Computed values

compound  symmetry  case  functional  result
Sr2ZrO4  Pbam  (101) surface, ending in O over O and Sr, from the bulk band edges  HSE06  ionization potential 5.32 eV
Hf3CN2  Immm  (011) facet, terminated by half a layer of Hf, with N, Hf and C beneath  r2SCAN  E_vac − EF 3.09 eV